Computed values

Within PBEsol ΔSCF on r²SCAN+rVV10 geometries, a C atom (in C3H10N, which has no bond to the surface; bonded to 2 H, N and C) of reacted HNEtMe (turned into C3H10N (with H from the slab, with no bond to the surface)) on α-cristobalite SiO2(101) with 4.9 single silanols per nm² (coverage 0.61 per nm²) (remark: its lab check passed, but had no case like this; other products may be lower) is found to have a binding energy E_b of the carbon 1s level with respect to the vacuum level of the surface without adsorbates (calibrated to one measured line) of 292.07 eV.